Computed values

## H-terminated Si(111) (one H per surface Si atom), etch step (*Si)SiH2F + H2O(g) → *SiH + SiH2F(OH)(g) (H2O breaking the last Si-Si back bond), 1.15 nm² cell
r²SCAN+rVV10 results
remark: its k-points omit Γ, so the gap may be too wide
position of the slab's lowest empty electronic level after the step and loss of any gaseous product (vacuum level set to zero): -3.62 eV

## the aqueous cleavage of the Si-N bond of Si(NH2)3-NHSi(OH)3 (a cluster model of silicon nitride) by H3PO4, 3 further explicit waters, etchant at 1 mol/L, associative path
LC-ωPBE-D3(BJ)/SMD//B3LYP-D4 results
remark: this method missed its lab check; probably overstates the barrier, as another protonated group would leave first; ωB97M-V's Si-N barriers are far below those from measured etch rates
effective activation Gibbs energy at 25 °C (maximum rise above the lowest preceding minimum, reactants included): 50.0 kJ/mol
log10 of the per-bond transition state theory rate in s⁻¹ at 25 °C in 1 M etchant: 4.0

## amorphous Al₂O₃ surface bearing 7.2 OH groups per nm², Mo(CO)6 adsorbed on a full inhibitor layer of benzenethiol (bound by PhSH + OH* → C6H5S* + H2O; 2.7 per nm²), 1.11 nm² cell
HSE06-D3(BJ)//r²SCAN+rVV10 results
remark: not checked against measurements; one patch of a glass that a learned potential made; the slab has a lower form
molecular E_ads, negative for exothermic adsorption: -0.96 eV

## hfac* + NH₃* → Hhfac* + NH₂* on Ir(111), Hhfac: hexafluoroacetylacetone (enol), hfac: hexafluoroacetylacetonate
r²SCAN+rVV10//rev-vdW-DF2 results
remark: the same calculation in rev-vdW-DF2 missed its lab check; a lower minimum lies just before the saddle
barrier height from the separately adsorbed reactants: 0.83 eV

## Ti vacancy on Si-terminated C49 TiSi2(021), ideal cut
PBEsol + transition-state theory with r²SCAN vibrations results
remark: the same calculation in r2SCAN missed its lab check on pure metals' adatoms; its lowest form is Si vacancy plus Ti vacancy plus Si adatom; a lower path may exist; another, rearranged cut of this plane is lower; this ideal face wouldn't be stable in equilibrium; an unusually large prefactor, for which the harmonic approximation is untested
log10 of the surface-defect hopping diffusivity in cm²/s at 300 °C, parallel to [100]: -22.3
decimal logarithm of the thickness-weighted surface mass diffusivity δD in cm³/s at 100 °C, [100] direction, in the stoichiometric crystal: -52.9
decimal logarithm of the thickness-weighted surface mass diffusivity δD in cm³/s at 300 °C, [100] direction, in the stoichiometric crystal: -37.2
decimal logarithm of the thickness-weighted surface mass diffusivity δD in cm³/s at 400 °C, [100] direction, in the stoichiometric crystal: -32.8

## gold dialuminide (AuAl₂) (space group Fm-3m), carbon incorporated on the aluminum sublattice (C_Al)
RPBE + defect scattering theory results
remark: not checked against measurements; spin-orbit coupling would change it
residual resistivity increase per at.% of defects, dilute limit: 5.58 μΩ cm per at.%

## Pt(CH₂CHCH₂)₂_ads + H_ads → Pt(CH₂CHCH₂)_ads + CH₃CHCH₂_ads over PtSi(011) with Si termination (cell axes b < a < c)
RPBE//rev-vdW-DF2 results
remark: this method puts whole depositions too far uphill
reaction energy at infinite separation of the adsorbed species: -0.14 eV

## amorphous In₃GaZn₂O₈ capped with amorphous Al₂O₃, In atom (bonded to 4 O at 2.03 to 2.12 Å; 3.5 Å from the defect's centre; 4.9 Å into the amorphous In3GaZn2O8 from the interface) at an O vacancy with added 2 H (charge +2; 2.0 Å into the amorphous In3GaZn2O8 from the interface) in a stack
PBEsol ΔSCF on HSE06 geometries results
remark: atoms' shifts narrowly missed their lab check; one small model of the interface; includes a wider rearrangement of the stack; the passivant doesn't stay bonded at the defect
EB − ⟨EB⟩ for In 3d (average taken inside the amorphous In₃GaZn₂O₈ without the defect): 0.79 eV
initial-state contribution to the In 3d core-level shift relative to the mean line position inside defect-free amorphous In₃GaZn₂O₈: 1.03 eV
final-state term in ΔEB(In 3d), taking the interior mean of the defect-free amorphous In₃GaZn₂O₈ as zero: -0.24 eV

## B2 on Al/Sc-terminated Al₃Sc(111)
rev-vdW-DF2 results
remark: the surface itself rearranges; an adsorbed atom has sunk below the surface
shortest B–Al bond length between adsorbate and surface: 2.19 Å
shortest B–Sc bond length between adsorbate and surface: 2.51 Å
intra-adsorbate B–B bond length: 1.68 Å

## amorphous indium gallium zinc oxide with an atomic ratio of In:Ga:Zn = 1:2:1, Ga atom (with a share of the trapped electrons; neighbours O at 1.90, 1.90 and 1.91 Å; nearest metal In at 2.68 Å; 1.75 Å from the defect) at an O vacancy holding one H (charge -1; as H on metal; the missing O was bonded to 1 In and 2 Ga; nearest metals In at 1.6 Å, Ga at 1.7 Å, Ga at 2.0 Å, Zn at 3.4 Å and In at 3.8 Å)
LAK on r²SCAN geometries results
remark: such values missed their lab check; a learned potential made the glass; metals trap two of the electrons, and in HSE06 such forms are almost never as stable as charge +1; the sign means little, as η is near 1
C_Q(⁷¹Ga): 9.7 MHz
EFG asymmetry parameter η: 0.97

## amorphous SiO₂ surface bearing 4.1 OH groups per nm², tetrakis(dimethylamido)hafnium adsorbed on a full inhibitor layer of butylphosphonic acid (bound by BuPO3H2 + OH* → PC4H10O3* + H2O; 3.4 per nm²), less one molecule per cell,, 1.45 nm² cell
r²SCAN+rVV10 results
remark: not checked against measurements; one patch of a glass that a learned potential made; the slab has a lower form
molecular E_ads, negative for exothermic adsorption: -1.38 eV

## Ru(0001) slab with an ordered (2×2) overlayer of O adatoms in threefold hcp positions (¼ monolayer), N atom (in C2H6N; bonded to 2 C, and to 2 Ru of the surface) of the adsorbed product of the step Ti(NMe2)4 → Ti(NMe2)3* + NMe2*, coverage 0.99 per nm²
r²SCAN ΔSCF on r²SCAN+rVV10 geometries results
remark: not checked against measurements; the product may have lower forms
N 1s binding energy shift with respect to N bound to 2 C and one Ti in gas-phase TDMAT (work function of the adsorbate-free surface added): 1.02 eV
initial-state part of the N 1s shift (relative to N bonded to 2 C and Ti in gaseous Ti(NMe2)4, after adding the adsorbate-free surface's work function): 3.54 eV
final-state (screening) part of the N 1s shift (relative to N bonded to 2 C and Ti in gaseous Ti(NMe2)4, after adding the adsorbate-free surface's work function): -2.52 eV